DFT results

1. Mo3Nb2Ti (#35), (0 1 0) face, slab thickness = 4.5 Å: DFT (LDA) WF 4.29 eV
2. Pd8PtAs2 (#12), (1 1 0) face, slab thickness = 3.8 Å: DFT-r2SCAN electronic density of states near the Fermi level (within about 0.2 eV) 0.715 states/eV per atom